Calculated properties

When an F atom (bonded to Hf of the surface) of reacted XeF2 (split into Xe (on Hf) and 2 × F (on Hf)) on hydroxylated monoclinic HfO2(-111), with 2.3 terminal OH and 2.3 bridging OH per nm² (coverage 0.76 per nm²) is calculated with r2SCAN ΔSCF on r2SCAN+rVV10 geometries (remark: its lab check passed, but had no case like this; other products may be lower), the F 1s XPS peak position on a binding-energy scale zeroed at the adsorbate-free surface's vacuum level and calibrated with one measured line is 688.70 eV.
When an F atom (bonded to W; one of 4 alike) of intact adsorbed WF6 on bare α-Al2O3(0001) (coverage 0.73 per nm²) is calculated with r2SCAN ΔSCF on r2SCAN+rVV10 geometries (remark: its lab check passed, but had no case like this; partly dissociated, with a bond stretched by over 18%; at best metastable, as a reacted form is lower; a bond of the surface opens; less sure, as electrons probably drifted into a level that the hole pulls down), the F 1s XPS peak position on a binding-energy scale zeroed at the adsorbate-free surface's vacuum level and calibrated with one measured line is 690.63 eV.
When an F atom (bonded to C; one of 3 alike) of intact adsorbed CF3COOH on Mo(110), with half a layer of O in threefold hollows (2×1) (coverage 0.89 per nm²) is calculated with PBEsol ΔSCF on r2SCAN+rVV10 geometries (remark: its lab check passed, but had no case like this; at best metastable, as a reacted form is lower), the F 1s BE (vs. E_F, one-point calibration to experiment) is 688.15 eV.
When an F atom (in a molecule with no bond to the surface; bonded to Cl; accepting an H bond from O; one of 2 alike) of intact adsorbed ClF3 on amorphous SiO₂ with 4.1 OH groups/nm² (coverage 0.69 per nm²) is calculated with r2SCAN ΔSCF on r2SCAN+rVV10 geometries (remark: its lab check passed, but had no case like this; one small patch, and a learned potential made the glass; the surface is metastable, as it has a lower form), the F 1s XPS peak position on a binding-energy scale zeroed at the adsorbate-free surface's vacuum level and calibrated with one measured line is 690.96 eV.
We ran RPBE ΔSCF on r2SCAN+rVV10 geometries on an F atom (bonded to N; one of 3 alike) of intact adsorbed NF3 on Ru(0001) surface with a 1/4 ML p(2×2) oxygen adlayer in hcp hollow sites (coverage 0.99 per nm²) (remark: its lab check passed, but had no case like this; at best metastable, as a reacted form is lower) and found that its F 1s BE (vs. E_F, one-point calibration to experiment) is 686.08 eV.
We ran HSE06 ΔSCF on r2SCAN+rVV10 geometries on an F atom (in a molecule with no bond to the surface; bonded to Cl; 2.0 Å above the adsorbate-free surface's top heavy atom) of intact adsorbed ClF3 on InGaZnO₄ (amorphous, bare surface) (coverage 0.86 per nm²) (remark: its lab check passed, but had no case like this; one small patch, and a learned potential made the glass; partly dissociated, with a bond stretched by over 18%; at best metastable, as a reacted form is lower; less sure, as electrons probably drifted into a level that the hole pulls down; a charge-transfer final state, so the main line may lie higher) and found that its F 1s XPS peak position on a binding-energy scale zeroed at the adsorbate-free surface's vacuum level and calibrated with one measured line is 690.81 eV.
We ran PBEsol ΔSCF on r2SCAN+rVV10 geometries on an F atom (bonded to S; one of 4 alike) of intact adsorbed SF4 on clean Si(100)-p(2×2) with buckled dimers (coverage 0.85 per nm²) (remark: its lab check passed, but had no case like this; at best metastable, as a reacted form is lower) and found that its F 1s XPS peak position on a binding-energy scale zeroed at the adsorbate-free surface's vacuum level and calibrated with one measured line is 689.67 eV.
We ran PBEsol ΔSCF on r2SCAN+rVV10 geometries on an F atom (bonded to Si of the surface; one of 2 alike) of reacted WF6 (split into F4W (on N and Si) and 2 × F (on Si)) on clean β-Si₃N₄(0001) surface (coverage 0.67 per nm²) (remark: its lab check passed, but had no case like this; the surface is metastable, as it has a lower form; other products may be lower) and found that its F 1s XPS peak position on a binding-energy scale zeroed at the adsorbate-free surface's vacuum level and calibrated with one measured line is 691.70 eV.
We ran PBEsol ΔSCF on r2SCAN+rVV10 geometries on an F atom (bonded to Zr of the surface) of reacted ClF3 (split into ClF (on O and Zr) and 2 × F (on Zr)) on bare monoclinic-phase ZrO₂ (1̄11) substrate (coverage 0.75 per nm²) (remark: its lab check passed, but had no case like this; other products may be lower) and found that its F 1s XPS peak position on a binding-energy scale zeroed at the adsorbate-free surface's vacuum level and calibrated with one measured line is 688.75 eV.
When an F atom (bonded to Al of the surface; F-surface Al 1.66 Å) of reacted NF3 (split into N (on N) and 3 × F (on Al)) on pristine AlN(101̄0) (coverage 1.08 per nm²) is calculated with r2SCAN ΔSCF on r2SCAN+rVV10 geometries (remark: its lab check passed, but had no case like this; other products may be lower), the F 1s XPS peak position on a binding-energy scale zeroed at the adsorbate-free surface's vacuum level and calibrated with one measured line is 688.40 eV.
When an added F atom (bonded to 2 Al at 1.74 to 1.80 Å with an angle of 105°; 1.1 Å into the amorphous Al2O3 from the interface) at an O vacancy with added F (charge -1; 1.1 Å into the amorphous Al2O3 from the interface) in a stack of bilayer of a-Al₂O₃ on top of a-SiO₂ is calculated with HSE06 ΔSCF (remark: atoms' shifts narrowly missed their lab check; one small model of the interface; atoms move off their sites), the F 1s core level to amorphous Al₂O₃ VBM energy separation (calibrated to one measured peak) is 682.92 eV.
When an F atom (bonded to Al) of gaseous fluorodimethylaluminium (AlMe2F) (isolated molecule) is calculated with RPBE ΔSCF on r2SCAN+rVV10 geometries (remark: its lab check passed, but lacked some of these elements), the F 1s BE (vs. E_vac, one-point calibration to experiment) is 691.22 eV and the F 1s binding energy shift relative to F bonded to H in gas-phase HF is -3.09 eV.